{"formula": "gas-phase dissociative ionization e⁻ + Zr(GeH3)(NMe2)3 → Zr(NMe2)3 + GeH3⁺ + 2 e⁻", "xc": "B2GP-PLYP-D3(BJ)//ωB97X-D3(BJ)", "remark": "not checked against measurements", "thermochemical reaction threshold ΔE(0 K) [eV]": 10.98}
{"formula": "gas-phase dissociative electron attachment e⁻ + InBr3(OMe2) → InBr2(OMe2) + Br⁻", "xc": "CCSD(T)//ωB97X-D3(BJ)", "remark": "not checked against measurements", "thermochemical reaction threshold ΔE(0 K) [eV]": 0.18}
{"formula": "gas-phase dissociative ionization e⁻ + Ni(MeCp)H → Ni(MeCp)⁺ + H + 2 e⁻", "xc": "CCSD(T)//ωB97X-D3(BJ)", "remark": "not checked against measurements; a ground state's spin is unsure", "thermochemical reaction threshold ΔE(0 K) [eV]": 9.55}
{"formula": "the gas-phase dissociative electron attachment e⁻ + ZnMe(NC4H8) → Zn(NC4H8)⁻ + CH3", "case": "ligand: pyrrolidino", "xc": "CCSD(T)//ωB97X-D3(BJ)", "remark": "not checked against measurements", "thermochemical reaction threshold ΔE(0 K) [eV]": 1.86}
{"formula": "gas-phase dissociative ionization e⁻ + Si(NMe2)3(OEt) → Si(NMe2)2(OEt) + NMe2⁺ (rearranged) + 2 e⁻", "xc": "r2SCAN-D4//ωB97X-D3(BJ)", "remark": "not checked against measurements", "thermochemical reaction threshold ΔE(0 K) [eV]": 9.87}
{"formula": "gas-phase ion-pair formation e⁻ + In(OH)(Me-amd)2 → In(OH)(Me-amd)⁺ + Me-amd⁻ + e⁻", "case": "Me-amd: N,N'-dimethylacetamidinato", "xc": "B2GP-PLYP-D3(BJ)//ωB97X-D3(BJ)", "remark": "not checked against measurements", "thermochemical reaction threshold ΔE(0 K) [eV]": 7.78}
{"formula": "the gas-phase dissociative electron attachment e⁻ + Mn(OH)(Me-amd) → Mn(Me-amd) + OH⁻", "case": "Me-amd: N,N'-dimethylacetamidinato", "xc": "ωB97M-V//ωB97X-D3(BJ)", "remark": "not checked against measurements", "thermochemical reaction threshold ΔE(0 K) [eV]": 2.79}
{"formula": "gas-phase dissociative ionization e⁻ + AsMe2(NiPr2) → AsMe2⁺ + NiPr2 + 2 e⁻", "xc": "r2SCAN-D4//ωB97X-D3(BJ)", "remark": "not checked against measurements", "thermochemical reaction threshold ΔE(0 K) [eV]": 10.01}
{"formula": "the gas-phase ion-pair formation e⁻ + Si(OMe)3(dmae) → Si(OMe)2(dmae)⁺ + OCH3⁻ + e⁻", "case": "dmae: 2-dimethylaminoethoxo", "xc": "ωB97M-V//ωB97X-D3(BJ)", "remark": "not checked against measurements", "thermochemical reaction threshold ΔE(0 K) [eV]": 7.47}
{"formula": "CO⁺ + Ni(C2H4)(CO) + 2e⁻ fragmentation channel of gas-phase Ni(C2H4)(CO)2 under electron impact", "xc": "CCSD(T)//ωB97X-D3(BJ)", "remark": "not checked against measurements; some of this molecule's thresholds have a large triples correction", "thermochemical reaction threshold ΔE(0 K) [eV]": 15.64}
{"formula": "the gas-phase dissociative electron attachment e⁻ + La(NH2)(OiPr)2 → La(NH2)(OiPr) + OiPr⁻", "xc": "r2SCAN-D4//ωB97X-D3(BJ)", "remark": "not checked against measurements", "thermochemical reaction threshold ΔE(0 K) [eV]": 2.84}
{"formula": "the gas-phase dissociative ionization e⁻ + BCl2(NiPr2) → BCl2 + NiPr2⁺ (rearranged) + 2 e⁻", "xc": "PBE0-D3(BJ)//ωB97X-D3(BJ)", "remark": "not checked against measurements", "thermochemical reaction threshold ΔE(0 K) [eV]": 9.68}
{"formula": "the gas-phase dissociative ionization e⁻ + SiCl(OMe)3 → SiCl(OMe)2 + OCH3⁺ (rearranged) + 2 e⁻", "xc": "CCSD(T)//ωB97X-D3(BJ)", "remark": "not checked against measurements", "thermochemical reaction threshold ΔE(0 K) [eV]": 12.49}
{"formula": "gas-phase ion-pair formation e⁻ + Ti(OMe)4(OMe2) → Ti(OMe)3(OMe2)⁺ + OCH3⁻ + e⁻", "xc": "r2SCAN-D4//ωB97X-D3(BJ)", "remark": "not checked against measurements", "thermochemical reaction threshold ΔE(0 K) [eV]": 7.32}
{"formula": "gas-phase dissociative ionization e⁻ + Nb(O)HEt2 → Nb(O)Et2 + H⁺ + 2 e⁻", "xc": "r2SCAN-D4//ωB97X-D3(BJ)", "remark": "not checked against measurements", "thermochemical reaction threshold ΔE(0 K) [eV]": 16.57}
{"formula": "the gas-phase dissociative electron attachment e⁻ + W(CO)4(NMe3) → W(CO)4⁻ + NMe3", "xc": "B2GP-PLYP-D3(BJ)//ωB97X-D3(BJ)", "remark": "not checked against measurements", "thermochemical reaction threshold ΔE(0 K) [eV]": -0.03}